DFT results

Q: What does DFT (r2SCAN) give for Al substituting for Si at the coincidence interface of Si-terminated CoSi2(111) with N-terminated wurtzite AlN(000-1) (most stable site, one solute atom per 1.10 nm², matched at 9:13 surface cells, rotated by 13.9°, AlN strained by 0.7% and 0.7%) (remark: an idealized interface, with no sites tried inside the AlN)?
A: The smallest Al-N spacing around the Al solute is 2.09 Å, the smallest Al-Co spacing around the Al solute is 2.37 Å, the smallest Al-Si spacing around the Al solute is 2.58 Å, the smallest Al-Al spacing around the solute, measured from the solute atom is 2.66 Å, the Bader partial charge of the Al impurity atom is 2.29 e and the atomic volume of the Al solute (Voronoi) is 11.7 Å³.